First-principles data

## CdGa4Sb4Se (space group Cm, no. 8), S(Sb) center (site 2 of 4), 1 out of 12
HSE06 results
substitution energy: 0.43 eV

## AgS2 (space group Fmmm, no. 69), Hg(Ag) center, 1 out of 10
MS1 results
remark: doubtful: it includes the strain energy of another functional's geometry
substitution energy: 0.62 eV

## MgCd4Zn2Te7 (space group Imm2, no. 44), Al(Zn) center (site 1 of 2), 1 out of 4
LDA results
remark: doubtful: it includes the strain energy of another functional's geometry
substitution energy: 0.92 eV

## Mg3MnN3 (space group Cmcm, no. 63), O(N) center (6-fold site), 1 out of 12
HSE06 results
substitution energy: -2.79 eV